DFT results

AlHf (P4/mmm), H_i[0], 32-atom cell, Al-rich by DFT (r2SCAN) => energy of formation 0.0 eV
SnO2 (P3121), (0001) facet, 10.6 Å film by DFT (PBE) => average nearest-neighbor distance 1.958 Å, film thickness (nucleus to nucleus) 8.166 Å, minimum nearest-neighbour distance 1.933 Å